Compound	Case	Method	Remark	Transition-state energy (relative to the separated reactants) [eV]	Activation barrier (from the adsorbed state) [eV]
amorphous SiO2 with 4.1 OH per nm²	reaction MoF6 → MoF5* + F* at a full inhibitor layer of (dimethylamino)trimethylsilane (bound by SiMe3(NMe2) + H* → SiC3H9* + C2H7N; 2.8 per nm²), 1.45 nm² cell	HSE06-D3(BJ)//r2SCAN+rVV10	not checked against measurements; from a constrained structure, not a true saddle; includes a rearrangement of the surface; one patch of a glass that a learned potential made; the slab has a lower form	0.84	1.21